Task: estimate the vdW-DF2 result for In substituting for Pd in Ba4PdCuZn2 [P-6m2] (1 in 4).
Answer: density of states within about 0.4 eV of the Fermi level 0.909 states/eV per atom

Q: What does HSE give for a neutral vacancy on the Sb sublattice (VSb) in Sc5Si2Sb [Fmmm] (32-atom supercell)?
A: The density of states within about 0.4 eV of the Fermi level is 0.931 states/eV per atom.

Q: What does HSE12 give for Sr2Zn3InGe4 [P-4m2]?
A: The density of states within about 0.4 eV of the Fermi level is 0.142 states/eV per atom.

Task: estimate the GGA-PBEsol result for TiAl [P3m1].
Answer: density of states within about 0.4 eV of the Fermi level 0.873 states/eV per atom

Q: What does GGA-PBEsol give for a neutral vacancy on the Ru sublattice (VRu) in La5Ru2Zn [Fmmm] (32-atom supercell) (remark: doubtful: it relaxed to a cell whose proportions differ from the given one's by over 8%)?
A: The density of states within about 0.4 eV of the Fermi level is 1.058 states/eV per atom.

Task: estimate the DFT-LDA result for VPd9Zn2 [P4/mmm].
Answer: density of states within about 0.4 eV of the Fermi level 0.896 states/eV per atom

Q: What does HSE03 give for PuOsB4 [Cmmm] (remark: not the ground state)?
A: The density of states within about 0.4 eV of the Fermi level is 0.148 states/eV per atom, the spin polarisation near the Fermi level is 27.94 % and the largest spin moment on one atom is 4.413 μB.

Q: What does r²SCAN+SOC give for a neutral Au vacancy in Pd2AuIn [P4/mmm] (32-atom cell)?
A: The density of states within about 0.4 eV of the Fermi level is 0.246 states/eV per atom.

Q: What does MS-PBEl give for a B substitutional on N (BN) (next to 4 Hf, 1 Mo and 1 Ti) in Hf2TiMoN2 [Amm2] (substituted fraction x = 1/8)?
A: The density of states within about 0.4 eV of the Fermi level is 0.512 states/eV per atom.

Q: What does r²SCAN+SOC give for Cd at a substitutional site (CdCu) in Cu (substituted fraction x = 1/27) (remark: doubtful)?
A: The density of states within about 0.4 eV of the Fermi level is 0.262 states/eV per atom.

Q: What does HSE give for a neutral Si vacancy in TiPtSi [P63mc] (36-atom cell)?
A: The density of states within about 0.4 eV of the Fermi level is 0.254 states/eV per atom.

Task: estimate the BLYP result for a Se substitutional on P (SeP) in Ti4P3 [I-43d] (substituted fraction x = 1/12).
Answer: density of states within about 0.4 eV of the Fermi level 0.770 states/eV per atom